Computed values

r2SCAN gives the (110) surface of ScTaAl2 (space group P4/mmm) an E_surf of 1.63 J m⁻².

r2SCAN+rVV10 predicts that the (13-41) surface of KBa6SrBi3Te3 (space group R3) has an E_surf of 0.61 J m⁻².

r2SCAN+rVV10 gives the LaMoB4(010) surface (space group Cmmm) an E_surf of 2.39 J m⁻².

r2SCAN+rVV10 predicts that the (102) surface of CuInTeS (space group I212121) has an E_surf of 0.51 J m⁻².

r2SCAN predicts that the ScTiGa4(116) surface (space group I-4m2) has an E_surf of 1.22 J m⁻².

r2SCAN predicts that the Ta3GaSi5(111) surface (space group C2) has an E_surf of 2.19 J m⁻².

r2SCAN predicts that the o-triiron boride(201) surface has an E_surf of 2.69 J m⁻².

r2SCAN predicts that the (116) surface of Zn2PdO3 (space group P42/mmc) has an E_surf of 1.22 J m⁻².

r2SCAN gives the Sc2MnAl3(02-21) surface (space group R-3m) an E_surf of 1.57 J m⁻².

r2SCAN+D4 predicts that the Nb2S(010) surface (space group Cmcm) has an E_surf of 1.83 J m⁻².

r2SCAN+rVV10 predicts that the C12As4N12BrF31(100) surface (space group P1) has an E_surf of 0.12 J m⁻².

PBEsol gives the Ba4La2Cu5TaO14(100) surface (space group P4/mbm) an E_surf of 1.09 J m⁻².

r2SCAN+rVV10 gives the (111) surface of CoInTe2 (space group C2) an E_surf of 0.50 J m⁻².

r2SCAN gives the pentavanadium octasulfide(100) surface (space group C2/m) an E_surf of 0.44 J m⁻².

r2SCAN predicts that the (210) surface of Y3Ni13Ru2 (space group Cmmm) has an E_surf of 2.11 J m⁻².

r2SCAN+rVV10 gives the lithium indium selenide(001) surface (space group P-4m2) (remark: may be polar) an E_surf of 1.10 J m⁻².

r2SCAN predicts that the chi-WCo3(10-11) surface has an E_surf of 3.15 J m⁻².

r2SCAN+rVV10 predicts that the InGaI4(001) surface (space group Pnna) has an E_surf of 0.13 J m⁻².

r2SCAN predicts that the BiCoTeO6(11-24) surface (space group P-31c) (no spin) has an E_surf of 1.11 J m⁻².

r2SCAN gives the FeNiP(013) surface (space group Pnma) an E_surf of 1.60 J m⁻².

r2SCAN predicts that the Rb4TiO4(110) surface (space group C2/c) (remark: perhaps lowered by a distortion) has an E_surf of 0.36 J m⁻².

r2SCAN+rVV10 predicts that the CuMg2InSe4(110) surface (space group Cm) has an E_surf of 0.60 J m⁻².

r2SCAN gives the nickel monoboride(110) surface (space group I4_1/amd) (no spin) an E_surf of 1.61 J m⁻².

r2SCAN+U+rVV10 gives the (010) surface of CaCuMg14O16 (space group Pmmm) an E_surf of 1.13 J m⁻².

r2SCAN+rVV10 gives the cesium nitrate(101) surface (space group Pnma) an E_surf of 0.22 J m⁻².

r2SCAN predicts that the Ni2InPb2Bi4(001) surface (space group Pmn2_1) (no spin) has an E_surf of 0.16 J m⁻².

r2SCAN gives the (001) surface of Gd3Si6N11 (space group P4bm) (remark: may be polar) an E_surf of 2.20 J m⁻².

r2SCAN predicts that the BePtBr6(100) surface (space group Ibam) has an E_surf of 0.03 J m⁻².

r2SCAN gives the (100) surface of NaBiSiO5 (space group C2/c) an E_surf of 0.90 J m⁻².

r2SCAN gives the Ca2MgSe2F2(01-18) surface (space group R-3m) an E_surf of 0.49 J m⁻².

r2SCAN+rVV10 gives the Na2AgAs(010) surface (space group Pnma) an E_surf of 0.61 J m⁻².

r2SCAN gives the BeGaAlO4(211) surface (space group Imma) an E_surf of 1.71 J m⁻².